Simulation summary

clean anatase TiO2(101) surface, O atom (bonded to C) of intact adsorbed CO, coverage 0.86 per nm² | r2SCAN+rVV10 | oxygen–carbon bond length: 1.12 angstrom | height relative to the topmost heavy atom of the surface before adsorption: 2.4 angstrom
the aqueous oxidation of the Ge-Si bond of Ge(OH)F2-SiH3 (a cluster model of SiGe) by HO2⁻, 3 further explicit waters, etchant at 1 mol/L, an alternative to the lowest path found, multistep oxidation | ωB97M-V/SMD//B3LYP-D4 (remark: this method missed its lab check; rough, as a constrained structure stands in for a saddle; ωB97M-V's barriers for Ge and SiGe are far above those from measured etch rates) | Gibbs energy of activation at 25 °C taken as the largest increase from the reactants or any preceding minimum: 90.8 kJ mol⁻¹
I–H bond scission in adsorbed HI on Mo(321) with an I precoverage of 6.3 × 10^14 cm⁻², 1.11 nm² cell | rev-vdW-DF2 (remark: this method missed its lab check on clean surfaces' barriers) | reverse activation barrier from the separately adsorbed products: 1.93 eV
perovskite SrTiO3 with 2 Nd for Sr and 2 Al for Ti in 8 formula units, one quasi-random cell, stress-free, space group Cm, pseudocubic axes a ≤ b ≤ c, single domain at 0 K and fixed strain | DFT-PBEsol (remark: the same calculation in r2SCAN+rVV10 missed its lab check; functionals disagree on whether it's polar; seems to include a switch that may be irreversible; the cell is polar, so this may be a frozen ferroelectric's response; omits the quantum motion that keeps real SrTiO3 non-polar) | large-signal permittivity along a over ±1 MV/cm: 140 | field-induced polarization along a at 1 MV/cm (stiffer sense): 7.84 μC/cm2 | dielectric energy density under 1 MV/cm applied in the less polarizable sense along a: 3.44 J/cm³ | polarization change ΔP along a under 1 MV/cm applied in the dielectrically softer sense: 16.82 μC/cm2 | stored energy density ∫E dP from 0 to 1 MV/cm along a, in the softer sense: 3.66 J/cm³